Simulation summary

Calculations on WNbMo₂ (No. 10) (with the lattice vectors of TaNbMo₂) with revPBE yield a calculated band gap of 0.00 eV.